Q: What does ωB97X-D3(BJ) give for the gas-phase reaction Al(CH3CH(CH3)O)(CH3)2 + B(OH)(OSiH3)2 → Al(OB(OSiH3)2)(CH3)2 + CH3CH(CH3)OH (second reactant: a molecular model of boron's hydroxyl; surface modeled: silica) (remark: the pair has a much lower bound form, so the molecule may stay on the site instead; the new group bends back onto the metal, which a surface may not allow)?
A: The entropy change of the reaction at 298 K and 1 bar is -18.1 J/(mol K) and the zero-point energy correction to the reaction enthalpy is 1.2 kJ mol⁻¹.

Q: What does r²SCAN+rVV10 give for a free-standing (110) film of 8 cation layers cut from polar orthorhombic (Pca21) Hf0.5Zr0.5O2 (polar axis c, Hf and Zr in alternate planes, at -3% biaxial strain, bare) (remark: not checked against measurements; it may have no barrier to the lower form; only metastable)?
A: The specific surface energy (mean of both faces, relative to the equally strained crystal) is 2.2 J/m², the E_rel (ref. bulk m-phase, P21/c, at zero strain) is 708.5 meV per cation, the E − E_min (E_min: lowest energy found for this film) is 39 meV per cation and the absolute vacuum-level difference between the two surfaces is 0.01 eV.